Computed values

crystal & symmetry & system & method & remark & result \\
\hline
Al6 As1 P4 Sb1 & Cm, No. 8 & - & PBE+D3(BJ) & doubtful & effective mass of electrons 0.32 m₀ \\
Ge1 N4 Si2 & P2$_{1}$/m, No. 11 & neutral $\mathrm{N_{i}}$ center, 28 atoms per supercell & GGA-PBEsol & - & net spin magnetisation per cell 1 μB; maximum local spin moment 0.291 μB \\